According to DFT (r2SCAN), a (100)-oriented surface of ordered Ba$_{0.75}$Ca$_{0.25}$O in No. 38 has a surface energy σ of 0.38 J/m².
At the DFT (r2SCAN) level, Ba$_2$AsI in No. 166 shows a modulus of rigidity (G) of 15 GPa and a Young modulus of 37 GPa.
At the r2SCAN+rVV10 level, Ag$_2$Cu$_2$O$_2$(SeO$_3$) in No. 2 shows a maximum local magnetic moment of 0.58 μ_B, a spontaneous magnetization of 0.00 T and a min(E$_{non}$-FM) − E$_{FM}$ of -74 meV per magnetic atom.
At the DFT (r2SCAN) level, SrCdHf$_2$O$_6$ in No. 26 shows an E$_f$ of -3.19 eV atom⁻¹.